Crystal  Symmetry  Case  Theory  Largest displacement magnitude among host-lattice atoms [Å]
trigonal Nb2WCN2  P3m1  neutral O interstitial (O_i), simulation box of 24 atoms  GGA-PBE  0.681
MgCu$_4$Sn  F$\bar{4}$3m, no. 216  neutral interstitial H atom, 24-atom host supercell  r²SCAN  0.141
Ga$_4$C  R$\bar{3}$m, no. 166  neutral vacancy on the Ga sublattice (4-fold site), 30-atom host supercell  GGA-PBE  0.424
Ge$_3$N$_4$  I$\bar{4}$3d, no. 220  neutral N self-interstitial, 28-atom host supercell  GGA-PBE  0.958
Zr$_2$CO  P4/mmm, no. 123  neutral O self-interstitial, 32-atom host supercell  r²SCAN  0.468
rock-salt LaSb  -  neutral interstitial H atom, 32-atom host supercell  GGA-PBEsol  0.162
Cd$_2$HgZn$_3$Te$_6$  P3m1, no. 156  neutral interstitial Cu atom, 36-atom host supercell  GGA-PBEsol  0.172
TaNb$_3$PN$_3$  Pm, no. 6  neutral interstitial H atom, 32-atom host supercell  r²SCAN  0.049